We ran rev-vdW-DF2//r2SCAN+rVV10 on the reaction Si2H6(g) + H* → SiH3* + SiH4(g) (exchange with a surface group; the molecule's Si atom gives one of its own H atoms to the leaving group, and takes the surface's) at a surface Si atom on H-covered Si(001)-2×1, strained by +3.0% in its plane (2.51 nm² cell) (remark: not checked against measurements) and found that its activation energy with respect to the adsorbed reactant is 1.77 eV, its transition state energy with respect to the isolated reactants is 1.38 eV, its Eb,rev referenced to the adsorbed products is 1.94 eV and its Ea,overall incl. desorption (largest energy increase from any state to a later one) is 1.77 eV.
When the reaction O-Mg(C5H5)* + H2O → O-Mg(OH)* + CpH (co-reactant's ligand exchange; following O-H* + MgCp2 → O-Mg(C5H5)* + CpH; the grafted Mg is bonded to one O and one OH of the surface) on low-cristobalite SiO2(101) with 4.9 single silanol groups per square nanometre (in-plane supercell area 1.63 nm²) is calculated with HSE06-D3(BJ)//r2SCAN+rVV10 (remark: r2SCAN+rVV10 missed its lab check on barriers), the activation energy with respect to the adsorbed reactant is 0.73 eV, the transition state energy with respect to the isolated reactants is -0.22 eV, the Eb,rev referenced to the adsorbed products is 0.48 eV and the Ea,overall incl. desorption (largest energy increase from any state to a later one) is 0.93 eV.